Formula  Symmetry  Functional  Remark  Energy of formation [eV/atom]  lab value
tetragonal AsInO₄  I4₁/a, tetragonal  WC  -  -1.3  AsInO4 (phase not stated): formation enthalpy -233.8 kcal/mol (298 K)
CaPS2Br  C2/m  PBEsol+D3(BJ)  doubtful: it includes the strain energy of another functional's geometry  -1.2  -
tetragonal MoNbTa  I4/mmm, tetragonal  DFT (PBEsol)  -  -0.1  -
monoclinic As₄Br₄S₃Se  Cm, monoclinic  rVV10  -  -0.5  -
tetragonal CaGaLa₂  P4mm, tetragonal  PET-MAD-S 1.6 (machine-learned potential)  -  -0.3  -
tetragonal Cu₂I₄Mn  I4̄2m, tetragonal  hybrid DFT (HSE06)  -  -0.7  -
LuAs2O4Cl  P4/mmm  PBEsol+D3  doubtful: it includes the strain energy of another functional's geometry  -1.9  -
Na2CuAsS4  I-42m  hybrid DFT (HSE06)  -  -0.6  -
rhombohedral HfO₃Sn  R3m, rhombohedral  r2SCAN+rVV10  -  -2.8  -
monoclinic InSbSc₂Te₆  Cm, monoclinic  SevenNet-0 (machine-learned potential)  doubtful: it includes the strain energy of another functional's geometry  -0.7  -
hexagonal Al₃Pt₂Sc  P6/mmm, hexagonal  PET-OMAD-S (machine-learned potential)  -  -0.9  -
trigonal Cd₂MgO₆Zn₃  P3m1, trigonal  DFT (r2SCAN)  -  -1.6  -